Computed values

triclinic Zn7AlS5Te3 in P1, distant dopant pair; r2SCAN meta-GGA; calculated widest band gap in the vicinity of the Fermi level 1.383 eV; calculated gap between the highest occupied and lowest unoccupied levels 0.000 eV
hexagonal NiPdCo2(11-20) surface in P-6m2, film thickness 6.4 Å; r2SCAN meta-GGA; density of states within about 0.2 eV of the Fermi energy 0.833 states/eV per atom; degree of spin polarisation around EF -64.61 %; largest on-site spin moment 2.166 Bohr magnetons